Calculated properties

Task: estimate the r2SCAN+rVV10//rev-vdW-DF2 result for the dissociation AlH2(Me-amd)* → AlH2* + Me-amd* on the Ir(111) surface (Me-amd: N,N'-dimethylacetamidinate) (remark: this method puts whole depositions too far uphill; a bond is so stretched that an adsorbate may be little more than its pieces).
Answer: reaction energy (each species adsorbed separately) 0.41 eV

Q: What does RPBE//rev-vdW-DF2 give for the reaction cyclo[CH2CHCHCHCHCH]* → C6H6* + H* on Al-terminated γ-TiAl(110) (remark: not checked against measurements)?
A: The reaction energy (each species adsorbed separately) is -0.97 eV.

Task: estimate the HSE06-D3(BJ)//r2SCAN+rVV10 result for the etch step (*Ge)2GeCl2 → the surface without it + GeCl2(g) (GeCl2 leaving; once the site has reacted with 1 Cl2) on Ge(100)-(2×1), with one Cl on each dimer atom (1.28 nm² cell) (remark: not checked against measurements; includes the strain of a crowded layer).
Answer: reaction energy (to the adsorbed products, before desorption) 0.72 eV

Task: estimate the RPBE//r2SCAN+rVV10 result for the reaction ethanedithiol → HS* + C2H4* + HS* (in which further bonds part too; ethanedithiol = 1,2-ethanedithiol) on bare (111) face of copper (0.88 nm² of surface per supercell) (remark: not checked against measurements; other bonds change too).
Answer: reaction energy (from the separated reactants to the adsorbed products) -0.36 eV

Task: estimate the rev-vdW-DF2//r2SCAN+rVV10 result for the reaction O-H* + Ru(EtCp)2 → O-Ru(EtCp)* + EtCpH (Ru(EtCp)2 = bis(ethylcyclopentadienyl)ruthenium) at a full inhibitor layer of acetylacetone (enol) (bound by Hacac + OH* → C5H7O2* + H2O; 3.0 per nm²), less one molecule per cell, on hydroxylated monoclinic ZrO2(-111) with 4.5 bridging OH nm⁻² (1.33 nm² of surface per supercell) (remark: not checked against measurements; the reference layer relaxed to a lower form).
Answer: reaction energy (from the separated reactants to the adsorbed products) 1.28 eV and reaction energy (from the separated reactants to the separated products) 1.43 eV

Task: estimate the PBE0-D3(BJ) on r2SCAN+rVV10 geometries result for the reaction Si-H + HCl → Si-Cl + H2 of one molecule with one Si-H bond in hydrogenated a-SiCN containing 39 atom % H (Si36N22C28H54 supercell) (at one 1.5 Å Si–H bond selected for a low transition-state energy, attacked Si coordinated by 1 H, 2 N and 1 C, leaving H by 1 Si) (remark: the same calculation in r2SCAN+rVV10 missed its lab check on reaction energies; the glass is a bond-switching model).
Answer: reaction energy (from the free gas and the empty glass, with the by-product removed to the gas, negative if favourable) -0.82 eV

Task: estimate the RPBE//rev-vdW-DF2 result for CH3NH2* → CH3* + NH2* on Si-terminated NbSi2(10-12) (remark: not checked against measurements; the surface itself rearranges).
Answer: reaction energy (each species adsorbed separately) -1.19 eV

Task: estimate the RPBE//rev-vdW-DF2 result for the reaction CH3C(C)C(CH)CH3* + O* → CH3C(C)C(C)CH3* + OH* on Ru(10-11) (remark: not checked against measurements).
Answer: reaction energy (each species adsorbed separately) 0.13 eV

Q: What does rev-vdW-DF2 give for the reaction AlCl2* + NiCl2* → AlCl3* + NiCl* on Al/Ni-terminated NiAl(110) (remark: this method puts whole depositions too far uphill)?
A: The reaction energy (each species adsorbed separately) is -0.11 eV.

Q: What does r2SCAN+rVV10//rev-vdW-DF2 give for the reaction AlH(N(CH3)2)* → Al(N(CH3)2)* + H* on Al-terminated Al3Ti(110) (remark: this method puts whole depositions too far uphill)?
A: The reaction energy (each species adsorbed separately) is 0.53 eV.

Task: estimate the ωB97M-V//r2SCAN+rVV10 result for the reaction BCl3 → BCl2* + Cl* (opening one of the surface's Si-Si bonds) on H-passivated Si(100)-2×1 with each dimer atom bonded to one H (1.18 nm² of surface per supercell) (remark: not checked against measurements).
Answer: reaction energy (from the separated reactants to the adsorbed products, with the surface annealed) -0.32 eV

Q: What does ωB97M-V//r2SCAN+rVV10 with a CCSD(T) cluster correction give for the reaction B2H6(g) → BH3* + BH3(g) (dissociative adsorption; one BH3 stays on the C atom) at the two atoms of one dimer (bare Si and bare C) on otherwise H-covered Si(001)-2×1 (2.36 nm² cell) (remark: not checked against measurements; other bonds change too)?
A: The reaction energy (from the separated reactants to the separated products) is -0.64 eV.

Task: estimate the rev-vdW-DF2 result for NiI2_ad → NiI_ad + I_ad on δ-Ni2Si (100) (Ni-terminated, axes b < a < c) (remark: this method puts whole depositions too far uphill).
Answer: reaction energy (each species adsorbed separately) -0.30 eV

Task: estimate the optB88-vdW//rev-vdW-DF2 result for the reaction (Cp)* → cyclo[CCHCHCHCH]* + H* on Si-terminated IrSi(011) (axes b < a < c) (remark: not checked against measurements).
Answer: reaction energy (each species adsorbed separately) 0.42 eV

Q: What does RPBE//rev-vdW-DF2 give for the dissociation of adsorbed SiF3CH3 into adsorbed SiF2CH3 and adsorbed F on the Ru/Si-terminated (110) surface of CsCl-type RuSi (remark: not checked against measurements)?
A: The reaction energy (each species adsorbed separately) is 0.24 eV.

Task: estimate the optB88-vdW//rev-vdW-DF2 result for the reaction CH2CHCH* → CHCHCH* + H* on Al/Rh-terminated RhAl(110) (remark: not checked against measurements).
Answer: reaction energy (each species adsorbed separately) 0.09 eV

Task: estimate the RPBE//rev-vdW-DF2 result for cyclo[C(CH2CH3)(SiH2)CHCHCHCH]_ads → cyclo[C(CH2CH3)(SiH)CHCHCHCH]_ads + H_ads at the Ni/Si-terminated NiSi(111) surface (remark: not checked against measurements; the surface itself rearranges).
Answer: reaction energy (each species adsorbed separately) -0.93 eV

Task: estimate the r2SCAN+rVV10//rev-vdW-DF2 result for CH3NH2* → CH3* + NH2* on Si-terminated Mo3Si(110) (remark: not checked against measurements).
Answer: reaction energy (each species adsorbed separately) -0.50 eV

Task: estimate the PBE0-D3(BJ) on r2SCAN+rVV10 geometries result for the reaction Si-N + H2S → Si-SH + H-N of one molecule with one Si-N bond in a-Si3N4 (attack on the Si of one SiN4 unit, at a 1.65 Å bond selected for a low-lying TS and product, leaving N shared by 3 Si at 118° and 132° to that bond) (remark: the same calculation in r2SCAN+rVV10 missed its lab check on reaction energies; a learned potential made the glass; the molecule splits at another bond first; the attacked bond doesn't fully break).
Answer: reaction energy (from the free gas and the empty glass, negative if favourable) -0.11 eV

Q: What does RPBE//r2SCAN+rVV10 give for the reaction MeSO3H → O3SMe* + H* (by O-H scission, with the H going to the surface's N; MeSO3H = methanesulfonic acid) on bare TiN(100) surface (1.16 nm² of surface per supercell) (remark: not checked against measurements; its electronic state is in doubt)?
A: The reaction energy (from the separated reactants to the adsorbed products) is -1.09 eV.

Q: What does r2SCAN+rVV10//rev-vdW-DF2 give for the dissociation of adsorbed BHF into adsorbed BH and F on Mo(110) (remark: not checked against measurements)?
A: The reaction energy (each species adsorbed separately) is -0.01 eV.

Task: estimate the r2SCAN+rVV10//rev-vdW-DF2 result for CH2NH2* → CH2NH* + H* on Co/Si-terminated CoSi(100) (remark: not checked against measurements; the slab's lower magnetic state isn't used).
Answer: reaction energy (each species adsorbed separately) -0.03 eV

Q: What does rev-vdW-DF2 give for the reaction AlCl2* → AlCl* + Cl* on Ni(111) (remark: this method puts whole depositions too far uphill)?
A: The reaction energy (each species adsorbed separately) is -0.25 eV.

Q: What does r2SCAN+rVV10 give for the reaction Mo(CO)6 → Mo(CO)5* + CO at a full inhibitor layer of (dimethylamino)trimethylsilane (bound by SiMe3(NMe2) + H* → SiC3H9* + C2H7N; 2.7 per nm²) on amorphous Al2O3 with 7.2 OH per nm² (1.11 nm² cell) (remark: not checked against measurements; one patch of a glass that a learned potential made; the slab has a lower form)?
A: The reaction energy (from the separated reactants to the adsorbed products) is 1.44 eV.

Q: What does rev-vdW-DF2 give for the reaction RhO(Me-amd)* → Rh(Me-amd)* + O* on Rh(111) (Me-amd: N,N'-dimethylacetamidinate) (remark: this method puts whole depositions too far uphill)?
A: The reaction energy (each species adsorbed separately) is 0.18 eV.

Task: estimate the rev-vdW-DF2//r2SCAN+rVV10 result for the etch step *AlCl2 + *Cl → AlCl3(g) (the Al is an adatom, and takes Cl from the terrace) on Al(111) with its terrace covered by 0.9 Cl per nm² (periodic surface cell, 1.10 nm² in area) (remark: not checked against measurements).
Answer: reaction energy (to the separated products) 0.96 eV, reaction energy (to the adsorbed products, before desorption) -0.26 eV and desorption energy of the gaseous product 1.22 eV

Q: What does optB88-vdW//rev-vdW-DF2 give for the surface reaction Co(CH2CHCH2)(CO)2_ads → Co(CH2CHCH2)(CO)_ads + CO_ads over Co(0001) (remark: this method puts whole depositions too far uphill)?
A: The reaction energy (each species adsorbed separately) is 0.01 eV.

Q: What does r2SCAN on r2SCAN+rVV10 geometries give for the reaction Hf-O + NH3 → Hf-NH2 + H-O of one molecule with one Hf-O bond in amorphous HfSiO4 (at one 1.97 Å bond picked for a low transition state and for a low product, with the attacked Hf bonded to 6 O, and the leaving O to 2 Hf at an angle of 107° to the bond) (remark: the same calculation in r2SCAN+rVV10 missed its lab check on reaction energies; a learned potential made the glass; other bonds change too; the search is unsure in glasses with a metal; the attacked bond doesn't fully break)?
A: The reaction energy (from the free gas and the empty glass, negative if favourable) is -0.80 eV.

Q: What does optB88-vdW//rev-vdW-DF2 give for Mo(HI)(NH)I2* → Mo(NH)I2* + HI* on the Mo/N-terminated β-Mo2N(001) surface (remark: this method puts whole depositions too far uphill; a bond is so stretched that an adsorbate may be little more than its pieces; the program warned about an electronic state)?
A: The reaction energy (each species adsorbed separately) is -0.22 eV.

Q: What does r2SCAN+rVV10 give for the reaction Si-H + HF → Si-F + H2 of one molecule with one Si-H bond in a-Si:H with 10 at.% H (H12Si108 model) (at one 1.49 Å bond picked for a low transition state, with the attacked Si bonded to H at 1.49, H at 1.49, Si at 2.30 and Si at 2.30 Å, and the leaving H to Si at 1.49 Å, the 2nd of 2 such) (remark: this method missed its lab check on reaction energies; a learned potential made the glass; some cells of the glass have a lower form)?
A: The reaction energy (from the free gas and the empty glass, with the by-product removed to the gas, negative if favourable) is -1.03 eV.

Task: estimate the rev-vdW-DF2 result for the decomposition of adsorbed Al(N(CH3)2)3F to adsorbed Al(N(CH3)2)3 and adsorbed F on IrAl(110) terminated by both Al and Ir (remark: this method puts whole depositions too far uphill).
Answer: reaction energy (each species adsorbed separately) 0.47 eV

Task: estimate the rev-vdW-DF2 result for the reaction Ta(NH)Cl4* → Ta(HCl)NCl3* on N-terminated ε-TaN(10-11) (remark: this method puts whole depositions too far uphill; a bond is so stretched that an adsorbate may be little more than its pieces).
Answer: reaction energy (each species adsorbed separately) 1.13 eV